Relaxed structures from a DFT study of Hf on In's site near the interface of amorphous HfO2 on amorphous In3GaZn2O8

They can include metastable forms and reference structures, such as a clean host or a free molecule. Learned potentials proposed many of the starting structures, and made any amorphous part.

A periodic cell (Ga10Hf41In29O160Zn20, net moment 1 μB), relaxed in HSE06:
260
Lattice="11 0 0 0 11 0 0 0 26.6804" pbc="T T T"
O 4.341 5.781 0.326
In 1.724 9.242 0.268
O 5.051 0.027 0.523
O 3.488 8.29 0.716
Ga 0.832 4.076 0.753
In 9.644 1.824 0.949
O 10.503 5.387 0.904
Zn 5.062 1.887 1.109
O 0.426 7.768 1.108
O 7.031 5.313 1.426
Zn 6.907 7.401 1.417
O 7.427 9.672 1.462
O 8.864 7.356 1.56
In 9.614 9.398 1.788
In 1.902 0.943 1.941
O 0.599 2.584 1.9
O 0.701 10.207 1.892
O 1.945 5.066 1.964
In 4.851 9.53 1.968
In 3.668 6.533 2.109
Zn 7.216 0.412 2.302
In 8.899 5.271 2.348
O 3.564 2.156 2.442
Zn 5.935 4.14 2.447
Ga 0.742 6.459 2.408
O 9.235 0.411 2.468
O 6.449 2.292 2.497
O 9.181 3.215 2.775
O 5.39 7.635 2.754
O 3.114 10.415 2.936
Zn 3.023 3.824 3.275
O 2.123 7.361 3.279
O 4.607 5.048 3.457
O 5.768 10.713 3.556
O 10.498 5.959 3.653
In 1.528 9.256 3.708
Zn 4.208 0.855 3.862
Zn 7.766 2.45 3.947
O 10.255 9.096 3.886
In 0.006 3.367 4.008
O 0.665 1.294 4.315
O 7.897 5.628 4.256
In 9.943 0.125 4.502
In 5.765 6.587 4.665
In 9.223 7.395 4.656
O 1.856 4.001 4.772
O 8.005 0.689 4.928
O 7.264 8.095 4.913
In 6.624 9.945 5.33
O 3.483 1.327 5.539
O 7.062 3.107 5.671
O 9.807 3.692 5.669
O 3.841 6.934 5.698
O 1.834 9.331 5.774
Ga 8.099 4.658 5.87
In 2.615 5.283 6.205
In 1.527 1.076 6.25
O 6.319 5.502 6.37
O 4.747 9.722 6.375
O 10.608 0.029 6.543
Ga 3.343 8.493 6.537
O 9.896 7.858 6.559
Zn 5.482 3.594 6.824
Ga 4.271 0.423 6.948
In 7.639 1.441 6.899
Zn 0.266 9.158 6.962
O 7.448 10.394 7.224
O 5.587 1.606 7.425
O 3.853 4.286 7.503
O 8.78 5.23 7.544
O 1.041 5.511 7.491
In 10.624 3.97 7.644
O 2.742 0.286 7.947
O 0.821 2.213 7.927
Ga 9.145 6.986 7.944
O 9.012 2.367 8.127
Zn 6.298 6.085 8.155
O 2.827 8.11 8.276
In 10.3 0.581 8.572
O 7.536 7.525 8.738
O 6.38 4.09 8.91
O 0.436 9.747 8.87
Zn 1.483 6.725 8.974
In 7.027 9.592 9.067
O 10.412 7.006 9.293
Zn 5.452 1.347 9.422
Zn 2.137 1.91 9.351
In 2.569 9.773 9.542
In 4.284 4.461 9.551
O 5.112 10.432 9.587
Hf 8.056 3.399 9.726
O 10.042 4.21 9.787
O 5.257 6.409 9.822
O 8.989 10.081 9.754
O 7.297 1.508 9.865
O 3.984 2.452 9.888
O 2.65 5.657 10.26
Ga 10.477 8.797 10.264
O 10.412 1.217 10.522
O 2.296 0.44 10.749
O 1.308 8.043 10.726
Ga 9.825 5.902 10.772
In 6.995 7.02 10.982
O 8.013 5.218 11.08
In 3.769 7.185 11.129
O 1.663 2.964 11.186
O 6.652 9.034 11.172
In 8.533 0.592 11.275
O 9.142 7.635 11.321
O 3.59 9.156 11.494
Ga 5.188 10.124 11.538
In 10.646 3.027 11.628
O 8.535 2.77 11.728
Zn 0.744 0.37 11.856
In 3.559 1.906 11.923
O 4.048 4.056 12.109
In 2.044 4.779 12.12
O 10.76 9.682 12.077
O 5.423 0.881 12.233
O 10.872 5.226 12.163
O 5.403 6.732 12.534
In 1.293 8.314 12.795
Zn 8.051 4.214 12.921
O 8.04 10.704 13.029
In 9.086 8.789 13.074
O 10.806 1.498 13.163
O 2.59 6.594 13.169
Ga 4.972 5.087 13.274
O 2.607 1 13.56
O 5.198 9.849 13.665
O 6.397 4.096 13.799
O 1.213 3.916 13.941
O 10.674 7.484 13.854
Zn 5.862 8.041 13.974
O 7.718 7.712 14.086
Hf 6.347 0.415 14.222
Zn 3.37 10.366 14.332
O 9.203 4.587 14.415
Hf 10.971 5.578 14.378
O 2.229 8.768 14.638
Zn 9.787 0.723 14.732
Hf 1.19 2.015 14.697
O 4.317 5.302 15.005
O 5.207 1.932 15.099
Hf 3.129 7.002 15.343
O 8.066 0.447 15.398
O 0.497 10.952 15.392
Zn 8.29 6.727 15.583
O 10.443 2.436 15.668
O 4.89 7.978 15.67
Hf 5.822 3.902 15.781
O 1.484 5.908 15.812
O 2.463 2.385 16.229
O 10.008 5.954 16.248
O 5.848 10.766 16.181
O 3.116 10.723 16.286
O 7.485 2.812 16.384
Hf 9.258 3.866 16.443
O 6.952 5.455 16.388
Hf 1.374 9.739 16.69
Hf 4.341 1.214 16.853
O 7.644 7.948 17.062
O 2.471 7.837 17.24
Hf 5.811 8.938 17.201
Hf 7.787 0.929 17.326
O 4.663 3.398 17.343
O 10.794 8.298 17.382
O 0.145 4.122 17.593
Hf 0.65 6.424 17.644
O 9.473 10.701 17.672
Hf 2.024 3.327 17.913
O 9.249 2.097 18.24
O 8.642 4.67 18.213
O 5.947 1.278 18.324
Hf 9.043 8.822 18.348
Hf 7.087 6.031 18.354
O 5.314 7.4 18.433
O 4.499 9.904 18.524
O 7.221 10.034 18.517
O 1.292 10.684 18.475
O 3.366 1.894 18.678
O 2.188 5.197 18.703
O 0.903 2.148 19.121
Hf 10.491 0.582 19.232
O 5.983 4.817 19.323
Hf 10.062 3.694 19.436
Hf 3.64 8.162 19.42
Hf 5.247 3.004 19.455
O 10.698 5.895 19.499
O 8.355 7.202 19.497
O 1.528 7.74 19.75
O 10.025 9.504 19.996
Hf 5.897 10.706 20.032
Hf 2.503 0.693 20.097
O 6.834 2.455 20.511
Hf 1.542 5.797 20.636
O 4.522 1.046 20.725
O 9.84 1.96 20.699
O 8.72 4.515 20.723
O 3.64 6.564 20.659
O 2.724 9.734 20.748
O 5.07 9.034 20.905
O 0.642 0.202 21
O 0.495 4.01 21.027
Hf 9.312 6.353 21.142
O 4.305 3.698 21.153
Hf 0.716 9.09 21.194
O 7.325 10.638 21.377
O 2.306 1.94 21.718
O 0.12 6.995 21.873
Hf 7.498 3.501 22.001
Hf 0.323 2.161 22.084
O 8.056 7.614 22.097
Hf 4.401 5.501 22.241
O 6.418 5.218 22.39
O 2.264 5.647 22.533
Hf 3.909 9.151 22.611
Hf 4.162 2.159 22.66
Hf 8.225 9.529 22.661
O 1.973 8.573 22.821
O 10.24 9.408 22.791
O 4.213 0.048 23.12
O 8.866 5.363 23.067
O 6.202 2.366 23.252
O 8.908 2.623 23.271
O 4.805 7.382 23.269
O 4.043 4.056 23.638
O 0.604 0.69 23.715
O 0.435 3.262 23.812
Hf 7.277 6.591 23.804
Hf 1.36 6.876 23.827
O 8.632 10.918 24.236
O 7.298 8.652 24.256
O 3.218 1.835 24.561
Hf 9.724 4.223 24.553
Hf 7.548 1.703 24.668
Hf 10.525 10.255 24.688
O 3.763 9.213 24.844
O 6.147 0.198 24.932
O 10.945 5.919 24.901
O 5.767 5.811 25
O 2.822 6.316 25.038
O 0.603 8.514 25.235
Hf 4.137 0.129 25.27
Hf 1.177 1.909 25.26
O 8.035 3.515 25.467
O 8.434 6.245 25.471
Hf 3.852 4.345 25.608
Hf 4.503 7.401 25.596
Hf 7.309 9.901 26.071
O 10.857 0.576 26.184
O 10.596 3.124 26.195
O 9.31 9.154 26.207
O 2.162 3.524 26.273
Zn 6.761 4.685 26.308
O 5.266 3.192 26.401
Hf 10.04 7.114 26.362
O 2.385 0.301 26.5
O 6.066 8.303 26.537
O 7.965 0.967 26.612

A periodic cell (Ga20Hf81In59O320Zn40, charge +1), relaxed in HSE06:
520
Lattice="11 11 0 -11 11 0 0 0 26.6804" pbc="T T T"
O 4.344 5.791 0.33
In 1.715 9.246 0.263
O 4.342 16.784 0.33
In 1.721 20.241 0.265
O -5.956 11.033 0.538
O 5.042 11.038 0.534
O -7.519 8.291 0.726
O 3.475 8.295 0.72
Ga 0.836 4.077 0.757
Ga 0.833 15.076 0.753
O -0.484 5.399 0.923
O -0.492 16.394 0.921
In -1.358 1.826 0.954
In -1.35 12.821 0.95
O 0.407 7.793 1.123
Zn -5.95 12.889 1.109
Zn 5.069 12.895 1.109
O 0.413 18.783 1.12
O -3.966 5.309 1.432
Zn -4.096 7.394 1.419
Zn 6.906 7.412 1.426
O -3.965 16.322 1.43
O -3.573 9.672 1.468
O 7.431 9.672 1.471
O -2.143 7.358 1.57
O -2.139 18.36 1.583
In -1.393 9.402 1.788
In -1.385 20.402 1.79
O 0.61 2.591 1.922
O 0.694 10.227 1.896
In -9.094 11.94 1.936
In 1.912 11.95 1.913
O 0.601 13.59 1.914
O 0.702 21.212 1.902
O 1.945 5.072 1.968
In -6.145 9.525 1.965
In 4.846 9.528 1.958
O 1.942 16.066 1.968
In 3.658 6.539 2.106
In 3.662 17.533 2.109
Zn -3.792 11.428 2.266
Zn 7.213 11.418 2.29
In -2.099 5.272 2.353
Ga 0.732 6.464 2.403
O 3.561 13.162 2.438
Zn -5.08 15.141 2.41
In -2.105 16.275 2.354
Ga 0.733 17.458 2.403
O -1.772 11.419 2.477
O 9.237 11.414 2.482
O -7.44 13.153 2.45
O -4.557 13.298 2.504
O 6.448 13.293 2.512
Zn 5.938 15.14 2.453
O -1.819 3.212 2.772
O -5.616 7.632 2.763
O 5.376 7.637 2.761
O -1.821 14.22 2.79
O -7.887 10.411 2.937
O 3.105 10.419 2.923
Zn 3.024 3.829 3.267
O 2.115 7.367 3.272
Zn 3.02 14.826 3.273
O 2.115 18.358 3.276
O 4.609 5.046 3.445
O 5.76 10.715 3.547
O 4.603 16.046 3.452
O -5.23 10.72 3.552
O -0.509 5.987 3.659
In 1.518 9.261 3.683
O -0.505 16.966 3.659
In 1.526 20.252 3.695
O -0.757 9.114 3.884
Zn -6.798 11.846 3.865
Zn 4.2 11.852 3.851
O -0.75 20.099 3.89
In 0.013 3.336 4.005
Zn 7.772 13.439 3.965
Zn -3.247 13.455 3.954
In 0 14.378 4.008
O -3.106 5.635 4.242
O 0.664 1.266 4.32
O 0.635 12.309 4.329
O -3.099 16.632 4.264
In -1.07 11.132 4.508
In 9.929 11.121 4.52
In -5.236 6.589 4.664
In 5.755 6.582 4.66
In -1.776 7.398 4.66
In -1.785 18.395 4.653
O 1.854 3.996 4.757
O 1.848 15.006 4.766
O -3.73 8.107 4.889
O 7.256 8.1 4.878
O -3 11.696 4.938
O 7.996 11.677 4.938
In -4.378 9.949 5.32
In 6.605 9.941 5.317
O -7.526 12.313 5.538
O 3.448 12.318 5.512
O -1.199 3.661 5.634
O 3.818 6.91 5.682
O 1.813 9.322 5.737
O -3.933 14.112 5.683
O 7.061 14.094 5.677
O -1.19 14.702 5.67
O 3.828 17.931 5.676
Ga -2.909 4.649 5.844
O -9.172 9.318 5.753
Ga -2.903 15.664 5.878
In 2.592 5.26 6.218
In 2.618 16.279 6.209
O -4.687 5.509 6.349
O -6.258 9.718 6.344
O 4.711 9.711 6.323
In -9.474 12.047 6.261
In 1.506 12.103 6.253
O -4.687 16.517 6.367
O -1.103 7.902 6.545
Ga -7.659 8.489 6.522
Ga 3.317 8.478 6.504
O -0.4 11.038 6.542
O 10.621 10.991 6.529
O -1.122 18.854 6.553
Zn -5.508 14.601 6.85
Ga -6.728 11.413 6.948
Ga 4.233 11.406 6.92
In -3.368 12.438 6.916
In 7.608 12.421 6.941
Zn 5.5 14.59 6.867
Zn 0.284 9.172 6.973
Zn 0.273 20.129 6.963
O -3.573 10.39 7.214
O 7.418 10.358 7.197
O -5.419 12.602 7.416
O 5.55 12.569 7.399
O 3.857 4.295 7.505
O -2.187 5.275 7.451
O 1.015 5.475 7.487
O 3.83 15.261 7.491
O -2.225 16.245 7.54
O 1.036 16.523 7.481
In -0.427 3.931 7.656
In -0.383 14.988 7.651
O 0.84 2.202 7.912
Ga -1.832 7.001 7.927
O -8.254 11.257 7.937
O 2.704 11.281 7.915
O 0.812 13.23 7.926
Ga -1.889 18.01 7.952
O -1.934 2.287 8.066
O -1.988 13.369 8.119
Zn -4.625 6.024 8.171
O 2.778 8.11 8.232
Zn -4.73 17.109 8.153
O 2.821 19.103 8.251
In -0.699 11.582 8.578
In 10.286 11.555 8.564
O -3.445 7.518 8.726
O 7.505 7.553 8.732
O 6.333 15.059 8.811
O 0.455 20.735 8.85
O 0.436 9.757 8.87
O -4.628 15.095 8.889
Zn 1.465 6.705 8.967
Zn 1.481 17.72 8.981
In -3.967 9.572 9.063
In 7.013 9.677 9.086
O -0.583 7.001 9.283
O -0.608 18.004 9.287
Zn -5.553 12.34 9.426
Zn 5.417 12.319 9.416
Zn -8.881 12.906 9.359
Zn 2.125 12.916 9.354
In -8.435 9.758 9.536
In 2.601 9.77 9.532
In 4.303 15.454 9.538
In 4.277 4.459 9.562
O -5.877 10.423 9.568
O 4.99 10.388 9.57
In -2.979 3.332 9.741
O 9.026 10.016 9.735
O -2.015 10.095 9.735
O 7.285 12.213 9.721
Hf -2.95 14.41 9.721
O -0.969 4.212 9.783
O -5.722 6.4 9.826
O 5.238 6.412 9.821
O -3.706 12.515 9.844
O -0.966 15.212 9.778
O -7.023 13.446 9.876
O 3.975 13.447 9.883
O 2.661 16.648 10.246
O 2.638 5.651 10.25
Ga -0.511 8.79 10.262
Ga -0.52 19.789 10.254
O -0.583 1.174 10.516
O -0.594 12.224 10.521
O 1.317 8.043 10.711
O -8.698 11.427 10.744
O 2.292 11.436 10.735
O 1.303 19.024 10.708
Ga -1.199 5.884 10.768
Ga -1.19 16.902 10.771
In -4.002 7.014 11.006
In 6.99 7.045 10.96
O 6.63 9.063 11.145
O -3.006 16.222 11.059
In 3.786 18.163 11.13
O 1.645 2.947 11.179
O -2.983 5.248 11.17
In 3.752 7.17 11.152
O -4.349 9.027 11.163
O 1.653 13.961 11.176
O -1.836 7.658 11.301
In -2.477 11.597 11.265
In 8.518 11.56 11.255
O -1.874 18.623 11.331
O -7.408 9.139 11.465
O 3.562 9.14 11.538
Ga -5.814 10.115 11.528
Ga 5.152 10.12 11.537
In -0.396 3.009 11.574
In -0.361 14.028 11.636
O -2.475 13.777 11.717
O -2.494 2.684 11.757
Zn -10.255 11.365 11.855
Zn 0.748 11.373 11.854
In -7.446 12.901 11.916
In 3.554 12.907 11.92
O 4.042 4.061 12.087
In 2.021 4.765 12.107
O -0.228 9.686 12.072
O 4.044 15.052 12.109
In 2.042 15.775 12.108
O -0.224 20.665 12.075
O -0.132 5.216 12.159
O -5.58 11.874 12.212
O 5.412 11.874 12.219
O -0.136 16.219 12.153
O -5.603 6.731 12.548
O 5.414 6.734 12.527
In 1.302 8.315 12.783
In 1.298 19.302 12.784
Zn -2.957 4.183 12.906
Zn -2.96 15.221 12.914
O -2.963 10.705 13.015
O 8.049 10.68 13.027
O 2.601 6.588 13.149
In -1.902 8.789 13.066
In -1.9 19.78 13.082
O -0.18 1.505 13.156
O -0.2 12.497 13.161
O 2.591 17.587 13.154
Ga 4.964 5.088 13.263
Ga 4.971 16.079 13.278
O 2.598 11.992 13.549
O -8.386 12.002 13.559
O -5.809 9.847 13.654
O 5.201 9.848 13.667
O -0.319 7.481 13.843
O -4.614 15.091 13.786
O 6.39 15.082 13.804
O -0.319 18.471 13.849
O 1.227 3.925 13.948
O 1.21 14.909 13.928
Zn -5.138 8.043 13.98
Zn 5.865 8.039 13.975
O -3.279 7.732 14.087
O -3.279 18.714 14.091
Hf -4.655 11.409 14.216
Hf 6.355 11.411 14.214
Zn -7.634 10.365 14.334
Zn 3.371 10.361 14.328
O -1.807 4.581 14.413
Hf -0.039 5.571 14.366
O -1.804 15.583 14.409
Hf -0.032 16.567 14.375
O 2.228 8.762 14.637
O 2.232 19.762 14.629
Hf 1.19 2.026 14.687
Zn -1.215 11.724 14.73
Zn 9.79 11.73 14.71
Hf 1.189 13.011 14.696
O 4.316 5.3 14.996
O 4.312 16.299 15.007
O -5.795 12.926 15.091
O 5.206 12.922 15.098
Hf 3.127 7 15.341
Hf 3.128 17.999 15.343
O -10.507 10.948 15.39
O 0.497 10.952 15.392
O -2.936 11.438 15.391
O 8.072 11.456 15.388
Zn -2.716 6.725 15.575
Zn -2.714 17.722 15.583
O -0.554 2.44 15.665
O -6.112 7.977 15.672
O 4.889 7.974 15.669
O -0.558 13.438 15.664
O 1.478 5.914 15.806
Hf -5.181 14.898 15.771
Hf 5.821 14.897 15.78
O 1.481 16.902 15.809
O -0.998 5.952 16.244
O -5.153 10.762 16.178
O 5.862 10.763 16.183
O -8.537 13.378 16.23
O 2.46 13.381 16.227
O -0.995 16.946 16.245
O -7.886 10.717 16.288
O 3.118 10.718 16.282
Hf -1.746 3.865 16.438
O -4.049 5.452 16.386
O -3.518 13.805 16.378
O 7.482 13.81 16.391
Hf -1.748 14.863 16.443
O -4.048 16.445 16.386
Hf -9.633 9.74 16.687
Hf 1.375 9.736 16.686
Hf -6.663 12.213 16.847
Hf 4.343 12.209 16.85
O -3.36 7.944 17.064
O 7.64 7.941 17.066
O 2.473 7.833 17.245
Hf -5.192 8.936 17.203
Hf 5.809 8.934 17.201
O 2.467 18.829 17.242
Hf -3.217 11.923 17.32
Hf 7.785 11.922 17.319
O -6.331 14.394 17.339
O 4.66 14.391 17.343
O -0.207 8.294 17.382
O -0.21 19.291 17.384
O 0.138 4.122 17.594
Hf 0.643 6.418 17.636
O 0.141 15.12 17.595
Hf 0.647 17.418 17.639
O -1.53 10.697 17.67
O 9.469 10.694 17.673
Hf 2.015 3.322 17.91
Hf 2.022 14.323 17.911
O -1.753 2.09 18.244
O -2.361 4.667 18.216
O -1.754 13.093 18.238
O -2.362 15.666 18.217
Hf -1.959 8.818 18.346
O -5.057 12.274 18.322
O 5.946 12.273 18.326
Hf -1.96 19.816 18.35
Hf -3.916 6.027 18.352
O -5.691 7.397 18.434
O 5.31 7.395 18.433
Hf -3.92 17.026 18.354
O -6.504 9.901 18.529
O 4.496 9.9 18.526
O -3.781 10.032 18.518
O 7.219 10.027 18.522
O -9.714 10.682 18.477
O 1.29 10.681 18.474
O 2.182 5.191 18.704
O -7.636 12.896 18.679
O 3.363 12.891 18.678
O 2.184 16.193 18.706
O 0.898 2.146 19.126
O 0.9 13.146 19.123
Hf -0.515 0.579 19.233
Hf -0.512 11.579 19.229
O -5.018 15.812 19.331
O 5.981 15.812 19.325
Hf -0.945 3.691 19.435
Hf -7.364 8.159 19.416
Hf 3.635 8.157 19.413
Hf -0.942 14.691 19.435
O -0.306 5.893 19.503
O -2.65 7.199 19.5
Hf -5.757 13.999 19.45
Hf 5.244 13.999 19.451
O -0.306 16.894 19.503
O -2.653 18.196 19.501
O 1.524 7.738 19.758
O 1.524 18.739 19.757
O -0.977 9.501 19.997
Hf -5.105 10.704 20.032
Hf 5.897 10.702 20.032
O -0.979 20.499 20.001
Hf -8.502 11.691 20.095
Hf 2.5 11.689 20.094
O -4.173 13.443 20.514
O 6.829 13.448 20.517
Hf 1.538 5.795 20.634
Hf 1.538 16.796 20.635
O -1.166 1.958 20.705
O -2.282 4.513 20.732
O 3.637 6.56 20.659
O -6.484 12.042 20.728
O 4.518 12.042 20.727
O -1.165 12.957 20.7
O -2.279 15.511 20.733
O 3.637 17.561 20.66
O -8.28 9.733 20.754
O 2.721 9.732 20.753
O -5.934 9.032 20.909
O 5.067 9.031 20.907
O 0.491 4.007 21.032
O -10.362 11.202 21.004
O 0.639 11.201 21.001
O 0.492 15.007 21.03
Hf -1.691 6.353 21.139
Hf -1.691 17.353 21.14
Hf 0.712 9.088 21.194
O -6.692 14.693 21.158
O 4.306 14.694 21.155
Hf 0.713 20.089 21.196
O -3.681 10.636 21.385
O 7.32 10.637 21.387
O -8.696 12.937 21.722
O 2.305 12.936 21.72
O 0.115 6.993 21.88
O 0.115 17.993 21.879
Hf -3.511 14.495 21.997
Hf 7.493 14.496 22
Hf 0.321 2.161 22.081
O -2.949 7.614 22.103
Hf 0.322 13.16 22.076
O -2.948 18.616 22.103
Hf 4.398 5.496 22.237
Hf 4.398 16.497 22.237
O -4.584 5.216 22.394
O -4.584 16.216 22.394
O 2.262 5.644 22.535
O 2.262 16.644 22.535
Hf -7.095 9.15 22.608
Hf 3.905 9.151 22.606
Hf -2.784 9.528 22.666
Hf 8.218 9.53 22.668
Hf -6.842 13.155 22.66
Hf 4.16 13.156 22.657
O 1.968 8.572 22.827
O -0.769 9.41 22.797
O 1.968 19.571 22.828
O -0.766 20.411 22.801
O -2.135 5.366 23.079
O -6.786 11.044 23.128
O 4.216 11.046 23.124
O -2.134 16.37 23.079
O -2.101 2.623 23.281
O -6.202 7.381 23.277
O 4.797 7.382 23.275
O -4.801 13.365 23.263
O 6.2 13.366 23.263
O -2.103 13.625 23.278
O 4.042 4.054 23.645
O 4.04 15.054 23.641
O 0.604 0.688 23.724
O 0.601 11.688 23.717
O 0.428 3.258 23.821
Hf -3.725 6.589 23.804
Hf 1.356 6.873 23.822
O 0.427 14.26 23.815
Hf -3.724 17.591 23.802
Hf 1.356 17.873 23.823
O -2.377 10.916 24.25
O -3.709 8.649 24.267
O 7.294 8.649 24.269
O 8.625 10.916 24.254
Hf -1.278 4.222 24.555
O -7.785 12.832 24.569
O 3.213 12.832 24.563
Hf -1.28 15.222 24.552
Hf -0.479 10.257 24.686
Hf -3.456 12.707 24.674
Hf 7.543 12.708 24.676
Hf -0.477 21.257 24.69
O -0.057 5.919 24.911
O -7.248 9.212 24.854
O 3.754 9.216 24.851
O -4.857 11.201 24.949
O 6.146 11.199 24.946
O -0.058 16.919 24.911
O -5.234 5.813 25.006
O 5.765 5.817 25.004
O 2.818 6.317 25.046
O 2.817 17.315 25.046
O 0.595 8.515 25.241
O 0.597 19.514 25.244
Hf 1.175 1.912 25.261
Hf -6.866 11.126 25.272
Hf 4.137 11.13 25.268
Hf 1.174 12.913 25.253
O -2.957 3.512 25.488
O -2.572 6.25 25.484
O -2.96 14.512 25.484
O -2.574 17.248 25.487
Hf 3.852 4.353 25.61
Hf -6.502 7.401 25.592
Hf 4.499 7.406 25.59
Hf 3.852 15.348 25.608
Hf -3.693 9.896 26.072
Hf 7.31 9.9 26.075
O -0.144 0.581 26.195
O -0.399 3.131 26.215
O -1.692 9.158 26.218
O -0.144 11.582 26.188
O -0.402 14.131 26.208
O -1.69 20.155 26.222
O 2.168 3.52 26.284
Zn -4.236 4.69 26.309
O 2.166 14.518 26.281
Zn -4.228 15.702 26.304
Hf -0.964 7.117 26.364
O -5.734 14.213 26.428
O 5.27 14.198 26.406
Hf -0.963 18.114 26.365
O -8.616 11.298 26.513
O 2.382 11.299 26.504
O -4.948 8.311 26.555
O 6.049 8.318 26.558
O -3.039 11.969 26.633
O 7.96 11.968 26.632
